HSE06 ΔSCF on r2SCAN geometries gives the Sn_{Ga}–Be_{Ga} center in ZB gallium arsenide (charge 0, atom: Be with 4 As at 2.29 to 2.30 Å, part of the defect) (remark: such values missed their lab check, which had only other elements; one k-point can split like atoms by about 0.3 eV) a Be 1s BE shift referenced to the beryllium-on-gallium defect with charge -1 of 0.26 eV.